Calculated properties

Ga (Cmcm) (averaged over orientations, single crystal with fully diffuse surfaces) was studied in r2SCAN + a Boltzmann size-effect model (remark: the lattice has imaginary phonons at 295 K in one or more functionals), where its thin-film resistivity at 295 K and 5 nm thickness equals 17.7 micro-ohm cm, its thin-film resistivity at 295 K and 10 nm thickness equals 13.9 micro-ohm cm, its thin-film resistivity at 295 K and 20 nm thickness equals 11.8 micro-ohm cm and its thin-film resistivity at 295 K and 50 nm thickness equals 10.7 micro-ohm cm.
AuCu3-type Ga3Lu (grain-boundary-free, perfectly rough surfaces (p = 0), orientationally averaged) was studied in RPBE + a Boltzmann size-effect model (remark: not checked against measurements; its bulk resistivity comes from a calculation that missed its lab check), where its thin-film resistivity at 295 K and 5 nm thickness equals 23.5 micro-ohm cm, its thin-film resistivity at 295 K and 10 nm thickness equals 18.8 micro-ohm cm, its thin-film resistivity at 295 K and 20 nm thickness equals 16.4 micro-ohm cm and its thin-film resistivity at 295 K and 50 nm thickness equals 15.0 micro-ohm cm.
orthorhombic rhodium monosilicide (single-crystalline, (110) top surface, in-plane current with I ⟂ [1-10], specularity parameter p = 0 at all surfaces) was studied in r2SCAN + a Boltzmann size-effect model (remark: not checked against measurements; its bulk resistivity comes from a calculation that missed its lab check), where its thin-film resistivity at 295 K and 5 nm thickness equals 100 micro-ohm cm, its thin-film resistivity at 295 K and 10 nm thickness equals 84.3 micro-ohm cm and its thin-film resistivity at 295 K and 20 nm thickness equals 76.0 micro-ohm cm.
CrB-type CaSi (Cmcm) ((001) top surface, current in that plane and perpendicular to [100], single crystal with fully diffuse surfaces) was studied in r2SCAN + a Boltzmann size-effect model (remark: not checked against measurements; its bulk resistivity comes from a calculation that missed its lab check), where its thin-film resistivity at 295 K and 5 nm thickness equals 144 micro-ohm cm, its thin-film resistivity at 295 K and 10 nm thickness equals 106 micro-ohm cm and its thin-film resistivity at 295 K and 20 nm thickness equals 85.1 micro-ohm cm.